Computed values

Task: estimate the PET-MAD-S 1.6+D3(BJ) (machine-learned potential) result for chalcopyrite CuBSe<sub>2</sub> (-3% biaxial strain in the (001) plane).
Answer: volume 16.2 Å³/atom

Task: estimate the PET-OMat-S (machine-learned potential) result for MgPb<sub>3</sub>Se<sub>2</sub>Te<sub>2</sub> [R3m] (-2% biaxial strain in the (10-10) plane).
Answer: volume 29.9 Å³/atom